First-principles data

Task: estimate the DFT (PBEsol) result for cubic sodium hexafluorotantalate in Fm-3m.
Answer: Voigt–Reuss–Hill shear modulus 10.01 GPa, Young's modulus (Voigt–Reuss–Hill average) 26.38 GPa, C11 60.57 GPa, C12 5.95 GPa and C44 4.31 GPa

Task: estimate the SevenNet-l3i5 (machine-learned potential) result for AgTlSnCl3F3 in P1.
Answer: Voigt–Reuss–Hill shear modulus 3.47 GPa, Young's modulus (Voigt–Reuss–Hill average) 9.32 GPa, maximum zone-centre phonon frequency ω_max of the modelled cell 471.8 cm⁻¹, mixing energy relative to AgTlSnF6 and AgTlSnCl6 in the P312 structure -12.83 meV per atom, ν (Hill average) 0.344 and longitudinal sound velocity vl (polycrystalline) 1.865 km s⁻¹

Q: What does MACE-MPA-0+D3(BJ) (machine-learned potential) give for Al2TeSBr2 in P-1?
A: The Voigt–Reuss–Hill shear modulus is 9.23 GPa, the Young's modulus (Voigt–Reuss–Hill average) is 23.40 GPa, the maximum zone-centre phonon frequency ω_max of the modelled cell is 461.8 cm⁻¹ and the ν (Hill average) is 0.268.

Task: estimate the r2SCAN meta-GGA result for hexagonal beryllium oxide in P63/m.
Answer: Voigt–Reuss–Hill shear modulus 105.1 GPa, Young's modulus (Voigt–Reuss–Hill average) 263.6 GPa, C11 298.7 GPa, C12 112.0 GPa and C13 104.2 GPa
As measured, BeO (P63mc) has a shear modulus of 159 GPa (298 K, polycrystal average from single-crystal values) and a Young's modulus of 310 GPa (ceramic, 98% BeO).

Q: What does rVV10 give for rhombohedral HfPt2S6 in R-3?
A: The Voigt–Reuss–Hill shear modulus is 20.95 GPa, the Young's modulus (Voigt–Reuss–Hill average) is 53.67 GPa, the C11 is 121.2 GPa, the C12 is 41.61 GPa and the C13 is 21.94 GPa.

Task: estimate the PET-OMat-S (machine-learned potential) result for Ta3HfV2C6 in P4mm.
Answer: Voigt–Reuss–Hill shear modulus 178.4 GPa, Young's modulus (Voigt–Reuss–Hill average) 442.2 GPa, C11 526.9 GPa, C12 203.3 GPa, C13 129.9 GPa and C33 563.2 GPa

Task: estimate the rVV10 result for trigonal CaMn2O8 in P-3m1.
Answer: Voigt–Reuss–Hill shear modulus 12.95 GPa, Young's modulus (Voigt–Reuss–Hill average) 33.40 GPa, C11 74.57 GPa, C12 24.08 GPa and C13 16.23 GPa

Q: What does PET-OMat-S (machine-learned potential) give for Cs4Au2HCl in P2/m?
A: The Voigt–Reuss–Hill shear modulus is 4.88 GPa, the Young's modulus (Voigt–Reuss–Hill average) is 12.43 GPa, the ν (Hill average) is 0.274, the longitudinal sound velocity vl (polycrystalline) is 1.887 km s⁻¹, the transverse elastic wave velocity in the polycrystal is 1.053 km s⁻¹ and the elastic-constant Debye temperature TD is 97.86 K.